First-principles data

With r2SCAN meta-GGA, we obtain for in-plane F diffusion along the coincidence interface between Rh(111) and Si-terminated 3C-SiC(111) (4:3 lattice match, 30° rotation, strains of 0.7% and 0.7% in SiC) (remark: this method missed its lab check; an idealized interface) a migration barrier of the pair of substitutional F and a vacancy on Rh sites (along [-101]) of 2.28 eV, a migration barrier of the pair of substitutional F and a vacancy on Rh sites (along [1-21]) of 2.28 eV, a migration barrier of the interstitial F (along [-101]) of 1.05 eV and a migration barrier of the interstitial F (along [1-21]) of 1.05 eV.